DFT results

r2SCAN + spin-orbit coupling run on NaTiSbO5 (space group #15) finished: valence spin splitting = 0.00 meV, valence spin splitting coefficient α = 0.00 eV Å, conduction spin splitting = 0.00 meV, conduction spin splitting coefficient α = 0.00 eV Å
r2SCAN + spin-orbit coupling run on Ba(OH)Cl·4H2O (space group #2) finished: valence spin splitting = 0.00 meV, valence spin splitting coefficient α = 0.00 eV Å, conduction spin splitting = 0.00 meV, conduction spin splitting coefficient α = 0.00 eV Å
r2SCAN + spin-orbit coupling run on MgAl2Te2Se2 (space group #5) finished: valence spin splitting = 0.00 meV, valence spin splitting coefficient α = 0.10 eV Å, conduction spin splitting = 0.00 meV, conduction spin splitting coefficient α = 0.09 eV Å
r2SCAN + spin-orbit coupling run on wadeite-type Rb2ZrSi3O9 finished: valence spin splitting = 0.00 meV, valence spin splitting coefficient α = 0.00 eV Å, conduction spin splitting = 0.00 meV, conduction spin splitting coefficient α = 0.00 eV Å
r2SCAN + spin-orbit coupling run on BaCaPa2O7 (space group #119) finished: valence spin splitting = 57 meV, valence spin splitting coefficient α = 0.33 eV Å, conduction spin splitting = 110 meV
r2SCAN + spin-orbit coupling run on C5H4ClNO2 (space group #14) finished: valence spin splitting = 0.00 meV, valence spin splitting coefficient α = 0.00 eV Å, conduction spin splitting = 0.00 meV, conduction spin splitting coefficient α = 0.00 eV Å
r2SCAN + spin-orbit coupling run on C20H24CdCl2N4O10 (space group #2) finished: valence spin splitting = 0.00 meV, valence spin splitting coefficient α = 0.00 eV Å, conduction spin splitting = 0.00 meV, conduction spin splitting coefficient α = 0.00 eV Å
r2SCAN + spin-orbit coupling run on SrZrWO6 (space group #163) finished: valence spin splitting = 0.00 meV, valence spin splitting coefficient α = 0.00 eV Å, conduction spin splitting = 0.00 meV, conduction spin splitting coefficient α = 0.00 eV Å
r2SCAN + spin-orbit coupling run on Tl2Cd(CO3)2 (space group R-3m) finished: valence spin splitting = 0.00 meV, valence spin splitting coefficient α = 0.00 eV Å, conduction spin splitting = 0.00 meV, conduction spin splitting coefficient α = 0.00 eV Å
r2SCAN + spin-orbit coupling run on Fr5NpO6 (space group #12) finished: valence spin splitting = 0.00 meV, valence spin splitting coefficient α = 0.00 eV Å, conduction spin splitting = 0.00 meV, conduction spin splitting coefficient α = 0.00 eV Å
r2SCAN + spin-orbit coupling run on GeNb2O6 (space group #146) finished: valence spin splitting = 0.00 meV, conduction spin splitting = 20 meV
r2SCAN + spin-orbit coupling run on Li2O2 (space group #136) finished: valence spin splitting = 0.00 meV, valence spin splitting coefficient α = 0.00 eV Å, conduction spin splitting = 0.00 meV, conduction spin splitting coefficient α = 0.00 eV Å
r2SCAN + spin-orbit coupling run on ZnSiF6 (space group R-3) finished: valence spin splitting = 0.00 meV, valence spin splitting coefficient α = 0.00 eV Å, conduction spin splitting = 0.00 meV, conduction spin splitting coefficient α = 0.00 eV Å
r2SCAN + spin-orbit coupling run on Rb2Tl2PbBr6 (space group #12) finished: valence spin splitting = 0.00 meV, valence spin splitting coefficient α = 0.00 eV Å, conduction spin splitting = 0.00 meV, conduction spin splitting coefficient α = 0.00 eV Å
r2SCAN + spin-orbit coupling run on Fr2RbYCl6 (space group #225) finished: valence spin splitting = 0.00 meV, valence spin splitting coefficient α = 0.00 eV Å, conduction spin splitting = 0.00 meV, conduction spin splitting coefficient α = 0.00 eV Å
r2SCAN + spin-orbit coupling run on C8H2N10O9 (space group Fdd2) finished: valence spin splitting = 0.00 meV, conduction spin splitting = 0.00 meV
r2SCAN + spin-orbit coupling run on CuScS2 (space group #156) finished: valence spin splitting = 0.00 meV, conduction spin splitting = 0.00 meV, conduction spin splitting coefficient α = 0.05 eV Å
r2SCAN + spin-orbit coupling run on C13H10FNO4S (space group #7) finished: valence spin splitting = 0.00 meV, conduction spin splitting = 0.00 meV
r2SCAN + spin-orbit coupling run on Na2ScInO4 (space group #10) finished: valence spin splitting = 0.00 meV, valence spin splitting coefficient α = 0.00 eV Å, conduction spin splitting = 0.00 meV, conduction spin splitting coefficient α = 0.00 eV Å
r2SCAN + spin-orbit coupling run on Ba2Mg7H18 (space group #2) finished: valence spin splitting = 0.00 meV, valence spin splitting coefficient α = 0.00 eV Å, conduction spin splitting = 0.00 meV, conduction spin splitting coefficient α = 0.00 eV Å
r2SCAN + spin-orbit coupling run on Zn2HfF8 (space group #12) finished: valence spin splitting = 0.00 meV, valence spin splitting coefficient α = 0.00 eV Å, conduction spin splitting = 0.00 meV, conduction spin splitting coefficient α = 0.00 eV Å
r2SCAN + spin-orbit coupling run on Fr2NaYF6 (space group Fm-3m) finished: valence spin splitting = 0.00 meV, valence spin splitting coefficient α = 0.00 eV Å, conduction spin splitting = 0.00 meV, conduction spin splitting coefficient α = 0.00 eV Å
r2SCAN + spin-orbit coupling run on BaSiAs2 (space group #15) finished: valence spin splitting = 0.00 meV, valence spin splitting coefficient α = 0.00 eV Å, conduction spin splitting = 0.00 meV, conduction spin splitting coefficient α = 0.00 eV Å
r2SCAN + spin-orbit coupling run on AgF (space group #194) finished: valence spin splitting = 0.00 meV, valence spin splitting coefficient α = 0.00 eV Å, conduction spin splitting = 0.00 meV, conduction spin splitting coefficient α = 0.00 eV Å